DFT results

Q: What does LAK on r2SCAN+rVV10 geometries give for γ-InSe (R3m) doped with Cd on 6.25% of the In sites (1.1×10²¹ cm⁻³) (bulk layered, fixed cell of the undoped crystal (r2SCAN+rVV10), periodic neutral dopants, lower-half site (along z) with 3 Se and 1 In nearest neighbors, 3m site, SOC excluded) (remark: not checked against measurements; another form is close in energy, and other methods may prefer it)?
A: The number of free holes per dopant is 1.